Simulation summary

Formula & Symmetry & Case & Functional & Remark & Result \\
\hline
CaNiGeH & P4/nmm & Ga substituting for Ge, 12.5% Ga & DFT (PBE) & - & DOS within ~0.4 eV of EF 0.381 states/eV per atom \\
ordered Mg₀.₅Cd₀.₅S & P4/mmm & I on the S site (next to 2 Cd and 4 Mg), 1 in every 16 substituted & DFT (r2SCAN) & - & lattice parameter a 3.812 Å; c-axis lattice parameter 5.448 Å; average distance from the dopant site to its 6 nearest neighbors 2.923 Å; relative change in volume per atom 3.399 % \\
SeSnTe & - & I on the Se site in a sheet, x_I = 8.33% & DFT (PBE) & doubtful & work function φ 5.24 eV \\
HfSnSe4 & P2/m & sheet, 1 layer & RPBE & doubtful: it includes the strain energy of another functional's geometry & E_f -0.76 eV/atom \\